| Crystal | Case | Method | Remark | Energy of the highest point on the proposed reaction path with respect to the isolated adsorbed products [eV] |
|---|---|---|---|---|
| the reaction Si3H8* → SiH3SiHSiH3* + H* on Ni/Si-terminated NiSi(111) precovered with 6.9 Cl per nm² | 1.16 nm² cell | rev-vdW-DF2 | this method missed its lab check on clean surfaces' barriers; the layer rearranges into a higher form than its reference, and a lower one may exist; no saddle was found on the path | 0.91 |
| dissociation of adsorbed HI into adsorbed H and I on Ir(111) with 2.9 preadsorbed CH2CHCH2 per nm² | 1.03 nm² cell | optB88-vdW//rev-vdW-DF2 | the same calculation in rev-vdW-DF2 missed its lab check on clean surfaces' barriers; no saddle, as the path falls straight to the products | 1.54 |